DFT results

SiO2 (amorphous, free surface OH: 1.4 nm⁻²), etch step (*O)3Si(OH) + HF(g) + H2O(g) → (*O)2SiF(OH) + *OH + H2O(g) (HF breaking the Si-O back bond, with H2O as the proton's relay), at the Si that starts bonded to O at 1.62, O at 1.63, O at 1.65 and O at 1.66 Å, whose 1.66 Å bond breaks, 1.45 nm² cell
functional: HSE06-D3(BJ)//r²SCAN+rVV10
remark: one patch of a glass that a learned potential made; one site of one small amorphous model; other bonds change too; the surface is metastable, as it has a lower form
theoretical thin-slab E_gap incl. surface states after reaction and desorption of any volatile product: 6.85 eV
highest occupied orbital energy ε_HOMO of the slab relative to E_vac (post-step, any volatile product removed): -8.40 eV
lowest unoccupied orbital energy ε_LUMO of the slab relative to E_vac (post-step, any volatile product removed): -1.55 eV

(0001) face of beta-Si3N4 carrying 6.0 OH and 6.0 NH groups per square nanometer, etch step (*N)2(*NH)Si(OH) + HF(g) + NH3(g) → (*N)(*NH)SiF(OH) + *NH + NH3(g) (HF breaking the Si-N back bond (to *N), with NH3 as the proton's relay), 1.50 nm² cell
functional: HSE06-D3(BJ)//r²SCAN+rVV10
remark: one edge is a state of the slab's back; the surface is metastable, as it has a lower form
theoretical gap between the highest occupied and lowest unoccupied levels of the thin slab before reaction, including surface states: 5.02 eV
E_HOMO − E_vac of the slab before reaction: -7.26 eV
LUMO level of the slab before the etch step (E_vac = 0): -2.24 eV
theoretical thin-slab E_gap incl. surface states after reaction and desorption of any volatile product: 5.01 eV
highest occupied orbital energy ε_HOMO of the slab relative to E_vac (post-step, any volatile product removed): -7.05 eV
lowest unoccupied orbital energy ε_LUMO of the slab relative to E_vac (post-step, any volatile product removed): -2.04 eV

Si(111), with one H on each top Si atom, etch step (*Si)GeH2(OH) → *SiH + GeH(OH)(g) (GeH(OH) leaving), 1.15 nm² cell
functional: HSE06-D3(BJ)//r²SCAN+rVV10
remark: its k-points omit Γ, so the gap may be too wide
theoretical gap between the highest occupied and lowest unoccupied levels of the thin slab before reaction, including surface states: 1.85 eV
E_HOMO − E_vac of the slab before reaction: -5.58 eV
LUMO level of the slab before the etch step (E_vac = 0): -3.73 eV
theoretical band gap of the thin slab at the transition state, including surface states: 1.82 eV
theoretical thin-slab E_gap incl. surface states after reaction and desorption of any volatile product: 1.85 eV
highest occupied orbital energy ε_HOMO of the slab relative to E_vac (post-step, any volatile product removed): -5.27 eV